First-principles data

- CaPtAg (Cmcm): r2SCAN meta-GGA perceptual lightness L* 78, color coordinate a* 3, b* (CIELAB color) 8, C* 9
- Na2MnN2 (Ibam): r2SCAN meta-GGA abs(C_Q) for Mn 12.7 MHz, highest ν_NQR(Mn) 3.57 MHz, V_zz at the N nucleus 1.87 ×10²¹ V/m², N-site field-gradient asymmetry parameter 0.77, abs(C_Q) for N 0.924 MHz, highest ν_NQR(N) 0.871 MHz
- La3PtIn3Ge2 (lanthanum platinum indium germanide) (#189): r2SCAN meta-GGA shortest Pt–In bond length 2.88 Å, shortest In–Ge bond length 2.96 Å, shortest La–Pt bond length 3.09 Å
- La2CuSiN (#11): r2SCAN meta-GGA shortest Cu–N bond length 1.97 Å, shortest Cu–Si bond length 2.38 Å, shortest La–N bond length 2.38 Å